Formula & Symmetry & Functional & Reflectivity (450 nm) [%] & Reflectivity (550 nm) [%] & Reflectivity (633 nm) [%] & Reflectivity (650 nm) [%] \\
\hline
HfCu4Ag & F-43m & r²SCAN & 56 & 58 & 66 & 67 \\
BaPdZnAl & R3m & r²SCAN & 44 & 58 & 60 & 60 \\